{"compound": "Cd-doped InP (1×10¹³ cm⁻³) under +0.5% strain", "method": "effective-mass theory with HSE06 parameters and dopant level, in ionisation statistics", "carrier freeze-out point [K]": 47.3}
{"compound": "RuAl3", "space_group": "P6_3/mmc", "system": "He_i defect", "method": "r²SCAN", "binding energy Eb of one inserted He atom [eV]": -1.77, "relaxation volume Ω_rel of an interstitial helium atom [Å³]": 3.6, "M_tot(host cell + one He atom) − M_tot(host cell) [Bohr magnetons]": 0.00}
{"compound": "double perovskite Ba2MgTeO6", "method": "r²SCAN", "calculated energy band gap [eV]": 2.91}
{"compound": "Si: silicon with 1 In and 2 Si added, in charge state +2, structure 7076d3", "method": "PBEsol", "energy referenced to the starting point [eV]": -0.35}
{"compound": "KCaI3", "space_group": "Cmcm", "method": "r2SCAN+rVV10", "V/N [A^3/atom]": 39.3}
{"compound": "CsPt2P2", "space_group": "I4/mmm", "method": "r²SCAN", "theoretical density [g cm⁻³]": 7.91, "energy above the convex hull of competing phases [meV atom⁻¹]": 129, "cohesive energy [eV per atom]": 4.34, "DOS at the Fermi level [per eV per atom]": 0.40}
{"compound": "strontium hexafluorophosphate", "space_group": "P-4m2", "method": "r2SCAN+rVV10", "V/N [A^3/atom]": 13.6}
{"compound": "BaLu4Rh5", "space_group": "P4/mmm", "system": "(001) facet", "method": "PBE", "electron work function [eV]": 1.97}